Calculated properties

clean Cu(111) surface, inhibitor layer of 1,3-dimethylimidazol-2-ylidene (bound by IMe → C5H7N2* + ½ H2), 1.48 nm² surface unit cell; optB88-vdW//r2SCAN+rVV10 (remark: r2SCAN+rVV10 missed its lab check on layers' densities and losses); differential reaction energy per molecule between coverages of 0 and 0.7 nm⁻² -1.02 eV; differential reaction energy per molecule between coverages of 0.7 and 1.3 nm⁻² -0.97 eV; differential reaction energy per molecule between coverages of 1.3 and 2 nm⁻² -0.89 eV; differential reaction energy per molecule between coverages of 2 and 2.7 nm⁻² -0.81 eV; differential reaction energy per molecule between coverages of 2.7 and 3.4 nm⁻² -0.37 eV; differential reaction energy per molecule between coverages of 3.4 and 4 nm⁻² -0.11 eV
bare monoclinic HfO2(001), ordered monolayer of the thiol C12H23F3S (R-SH → RS* + H*, R = 12,12,12-trifluorododecyl, H* on a surface anion); rev-vdW-DF2 (remark: not checked against measurements; a small difference, which magnifies errors; at one density or more, includes a rearrangement of the surface); ΔE per added molecule (2.53 → 3.79 molecules/nm², ΔE < 0 favorable) -2.3 eV
clean Mo(110) surface, inhibitor layer of thiophene (bound by thiophene → C4H4S*), 1.54 nm² surface unit cell; r2SCAN+rVV10 (remark: this method missed its lab check on layers' densities and losses; a denser layer of further products may form); differential reaction energy per molecule between coverages of 2 and 2.6 nm⁻² -4.16 eV
bare Ru(0001) surface, ordered monolayer of the phosphonic acid C10H6F17O3P (R-PO(OH)2 → RPO3* + H2, R = 1H,1H,2H,2H-perfluorodecyl); rev-vdW-DF2 (remark: not checked against measurements; a small difference, which magnifies errors); ΔE per added molecule (2.27 → 2.65 molecules/nm², ΔE < 0 favorable) -3.9 eV; ΔE per added molecule (2.65 → 3.17 molecules/nm², ΔE < 0 favorable) -2.9 eV
bare m-ZrO2(-111) surface, ordered monolayer of the phosphonic acid C2H7O3P (R-PO(OH)2 → RPO3H* + H*, R = ethyl, H* on a surface anion); BEEF-vdW on rev-vdW-DF2 geometries (remark: not checked against measurements; a small difference, which magnifies errors; at one density or more, a proton has passed between the heads, so the equation gives their average form; at one density or more, protons moved, so the layer isn't quite the equation's product); ΔE per added molecule (2.25 → 4.51 molecules/nm², ΔE < 0 favorable) -1.4 eV
clean W(110) surface, inhibitor layer of HCOOH (bound by HCOOH → CHO2* + ½ H2), 1.48 nm² surface unit cell; optB88-vdW//r2SCAN+rVV10 (remark: r2SCAN+rVV10 missed its lab check on layers' densities and losses); differential reaction energy per molecule between coverages of 0 and 0.7 nm⁻² -2.10 eV; differential reaction energy per molecule between coverages of 0.7 and 1.3 nm⁻² -2.15 eV; differential reaction energy per molecule between coverages of 1.3 and 2 nm⁻² -2.03 eV; differential reaction energy per molecule between coverages of 2 and 2.7 nm⁻² -2.34 eV; differential reaction energy per molecule between coverages of 2.7 and 4 nm⁻² -2.20 eV; differential reaction energy per molecule between coverages of 4 and 4.7 nm⁻² -2.31 eV
hydroxylated α-quartz SiO2(0001) (9.7 geminal silanols/nm²), ordered monolayer of the silanetriol C2H8O3Si (O-H* + R-Si(OH)3 → O-Si(OH)2R* + H2O, R = ethyl); rev-vdW-DF2 (remark: not checked against measurements; the silanes aren't cross-linked; a small difference, which magnifies errors); ΔE per added molecule (3.25 → 4.87 molecules/nm², ΔE < 0 favorable) -0.4 eV
OH-terminated amorphous Al2O3 (7.2 OH nm⁻²), inhibitor layer of bis(dimethylamino)dimethylsilane (bound by SiMe2(NMe2)2 + H* → SiC4H12N* + C2H7N), 1.11 nm² surface unit cell; HSE06-D3(BJ)//r2SCAN+rVV10 (remark: r2SCAN+rVV10 missed its lab check on layers' densities and losses; one patch of a glass that a learned potential made; the slab has a lower form); differential reaction energy per molecule between coverages of 0 and 0.9 nm⁻² -1.42 eV